With r2SCAN+rVV10, we obtain for the neutral aluminum vacancy (site 1 of 5) in Ga2Al5P4As3 (space group R3m, No. 160) (42-atom cell) (remark: doubtful: the moment doesn't fit the electron count, so bands are partly filled on this k-mesh) a net μ_spin per cell of 2.78 μB and a largest on-site spin moment of 0.403 μB.
Calculations on chromium replacing tin in ilmenite-type ZnSnO3 (space group R-3, No. 148) (1 in 8) with PBEsol yield a net μ_spin per cell of 2 μB and a largest on-site spin moment of 1.690 μB.
With PBEsol, we obtain for the neutral oxygen vacancy (7-fold site) in Cs4FeO3 (space group P-1, No. 2) (32-atom cell) (remark: doubtful: the moment doesn't fit the electron count, so bands are partly filled on this k-mesh) a net μ_spin per cell of 14.17 μB and a largest on-site spin moment of 3.002 μB.
Calculations on phosphorus replacing oxygen (site 4 of 8) in SrCa3Hf4O12 (space group Pm, No. 6) (1 in 24) with r2SCAN yield a net μ_spin per cell of 1 μB and a largest on-site spin moment of 0.483 μB.
Calculations on phosphorus replacing oxygen (site 6 of 8) in V3GaO8 (space group P1, No. 1) (1 in 24) with r2SCAN yield a net μ_spin per cell of 5 μB.
With r2SCAN, we obtain for a neutral La vacancy (site 2 of 2) in cubic La2O3 (space group Ia-3) (40-atom cell) a net μ_spin per cell of 3 μB and a largest on-site spin moment of 0.155 μB.
Calculations on chromium replacing calcium (10-fold site) in Ca3SiO (space group Imma, No. 74) (4.17% Cr) with PBEsol (remark: doubtful: the moment doesn't fit the electron count, so bands are partly filled on this k-mesh) yield a net μ_spin per cell of 4.104 μB and a largest on-site spin moment of 3.224 μB.
Calculations on the neutral indium vacancy (next to 4 P) in In2NP (space group Pmm2, No. 25) (24-atom cell) with HSE06 (remark: doubtful) yield a net μ_spin per cell of 0.000 μB and a largest on-site spin moment of 0.000 μB.
Calculations on Re substituting for Sn in La2Sn2O7 (space group Fd-3m) (1 in 8) with MS1 yield a net μ_spin per cell of 3.001 μB and a largest on-site spin moment of 2.439 μB.
With r2SCAN, we obtain for the neutral platinum vacancy (next to 10 Cu and 2 Ni) in Pt4Ni3Cu9 (space group Amm2, No. 38) (32-atom cell) (remark: doubtful: two programs disagree under PBEsol) a net μ_spin per cell of 5.74 μB.
Calculations on silicon replacing antimony (site 1 of 4) in Al7P2AsSb4 (space group R3m, No. 160) (1 in 16) with LDA (remark: doubtful: the moment doesn't fit the electron count, so bands are partly filled on this k-mesh) yield a net μ_spin per cell of 0.514 μB and a largest on-site spin moment of 0.073 μB.
With r2SCAN+D3(BJ)-ATM, we obtain for nitrogen replacing oxygen (site 3 of 7) in La2Zr2GeO9 (space group C2/m, No. 12) (1 in 18) a net μ_spin per cell of 1 μB and a largest on-site spin moment of 0.621 μB.